orthorhombic Zr₂Zn₃In (Pmm2, no. 25)
functional: SevenNet-0 (machine-learned potential)
ΔE_f: -0.3 eV/atom

trigonal Ge₂S₂SeTe (P3m1, no. 156)
functional: rVV10
ΔE_f: -0.1 eV/atom

Sr4Mg2SbAs3 (Cm)
functional: DFT-r2SCAN
ΔE_f: -1.2 eV/atom

rhombohedral In₂GaAl₂Sb₅ (R3m, no. 160)
functional: AM05
ΔE_f: -0.1 eV/atom